DFT results

a (001)-oriented NiEuSi2 surface [Cmcm, #63] (8.0 Å film) was studied in optB86b-vdW+U (remark: not the ground state), where its net moment equals 1.78 μB/atom.